crystal	space group	method	remark	result
BiMnRhO6 (bismuth manganese rhodium oxide)	#102	r²SCAN+U	-	abs(m_spin) on Mn (SOC) 3.00 μ_B; abs(m_spin) on Rh (SOC) 0.19 μ_B; net spin magnetisation including spin-orbit coupling 3.00 μB per formula unit
C7H2N4O4	P21/c	r²SCAN+rVV10	-	calculated minimum direct band gap 1.59 eV
Sr-Pd-Ag-Al compound Sr2Pd3AgAl4	#115	r2SCAN meta-GGA	-	average Bader volume of Sr 18.6 Å³; average Bader volume of Pd 31.6 Å³; average Bader volume of Ag 26.1 Å³; average Bader volume of Al 11.8 Å³
Fe3PdP4 (iron palladium phosphide)	#6	r2SCAN meta-GGA	-	calculated band gap Eg 0.00 eV
LaAu6Ga4	P-6m2	r2SCAN meta-GGA	-	elastic shear modulus 28.6 GPa; elastic modulus (E) 79.3 GPa; ν 0.38; crystallographic density Dx 12.9 g/cm³; bulk modulus B 114 GPa; universal elastic anisotropy (AU) 0.13
Ti2V4Fe3C3 (titanium vanadium iron carbide)	#15	r2SCAN meta-GGA	-	principal component of the electric field gradient at the titanium site 2.23 ×10²¹ V/m²; ηQ(Ti) 0.42; abs(CQ) for Ti 13.3 MHz; highest zero-field quadrupole resonance frequency of the Ti nuclei 2.80 MHz
Na2BaTiO4	I-42m	r2SCAN meta-GGA	-	effective mass of holes in the a–b plane 5.0 mₑ; hole effective mass along [001] 3.5 mₑ
Ag-Au compound AgAu3	#194	r2SCAN meta-GGA	-	mean Bader charge on silver atoms 0.30 e; mean Bader charge on gold atoms -0.10 e
Ta2O5 (tantalum oxide)	#55	r2SCAN meta-GGA	-	K0 23 GPa
Y6GeSb3Se2	#12	r²SCAN+rVV10	-	volume-normalized absorption cross section of a small nanosphere in water (400–700 nm) 13 μm²/μm³; volume-normalized absorption cross section of a small nanosphere in water (700–1350 nm) 4.5 μm²/μm³
ScSnSe3 (scandium tin selenide)	#36	HSE06 hybrid DFT	-	calculated band-gap energy (incl. SOC) 0.00 eV
Sr-Rh-Sn compound Sr3Rh4Sn4	#217	r2SCAN meta-GGA	metallic, and in good metals electrons carry most of the heat	bulk-to-shear modulus ratio 2.67; longitudinal sound velocity 4.25 km/s; transverse wave speed cT 2.12 km/s; Debye velocity 2.38 km/s; Debye temperature 245 K; minimum lattice contribution to the thermal conductivity 0.56 W/mK
Rb2Ca2US6 (rubidium calcium uranium sulfide)	#12	r²SCAN+rVV10 shifted to the HSE06 gap	-	refractive index at 589 nm approximately along c* 2.18; n(589 nm) at 4° from the a axis 2.31; index of refraction for b-polarized light (589 nm) 2.34
Cs2Mo2O5(HAsO4)2·H2O	#2	HSE06 hybrid DFT	-	calculated minimum direct band gap 5.01 eV; calculated band-gap energy (incl. SOC) 5.00 eV
C5H3BrN2S	#14	r²SCAN+rVV10	-	splitting of the top two valence bands 0.00 eV
Rb3U3TiS8 (rubidium uranium titanium sulfide)	#166	r²SCAN+rVV10	-	volume per atom 28.3 Å^3/atom
TaVMn2Fe2Ge2	#115	r2SCAN meta-GGA	-	on-site magnetic moment m_Ta -0.47 μ_B; on-site magnetic moment m_V -1.70 μ_B; on-site magnetic moment m_Mn 3.13 μ_B; on-site magnetic moment m_Fe 2.54 μ_B
Mg-Co-Ni compound MgCoNi	#38	r2SCAN meta-GGA	-	K0 128 GPa
Ta5Mn4P4	I4/m	r2SCAN meta-GGA	-	calculated band gap Eg 0.00 eV
NaCu2TeCl8	#2	r²SCAN+U+rVV10	-	net spin moment 0.08 μ_B/atom
BaMn2P2	I4/mmm	r2SCAN meta-GGA	-	paramagnetic Curie–Weiss temperature -3060 K; largest spin-wave velocity 45 km/s
C8H6O4	#2	r²SCAN+rVV10	-	formation energy from the elements -0.41 eV/atom
CuSb2Xe2F16	#14	r²SCAN+U+rVV10	-	calculated minimum direct band gap 2.65 eV; calculated band-gap energy (incl. SOC) 2.45 eV
Y-Ni-Zn compound Y3Ni4Zn2	#12	r2SCAN meta-GGA	metallic, and in good metals electrons carry most of the heat	bulk-to-shear modulus ratio 2.93; longitudinal sound velocity 4.67 km/s; transverse wave speed cT 2.26 km/s; Debye velocity 2.54 km/s; Debye temperature 291 K; minimum lattice contribution to the thermal conductivity 0.76 W/mK